First-principles data

formula	symmetry	case	method	calculated band gap [eV]
In3TiZr4	#139	(1 0 0) slab, 6.5 Å slab	HSE06	0.0